Computed values

[DFT-r2SCAN] IrSiSe (P2₁/c): bulk modulus K = 161 GPa
[DFT-r2SCAN] Mo₂BC (Cmcm): bulk modulus K = 333 GPa